DFT results

DFT (PBE) predicts that neutral $\mathrm{Os_{Sb}}$ in cubic EuOs$_4$Sb$_{12}$ [Im-3] (simulation box of 34 atoms) has an average outward breathing displacement of the defect's nearest neighbours of -0.254 Å and a maximum atomic displacement in the host lattice of 0.381 Å.